Compound	Space group	Case	Theory	Mean transverse strain [%]
ZrTiSnSe6	P3m1	+1.5% uniaxial strain along [0001]	HSE06+D3	-0.044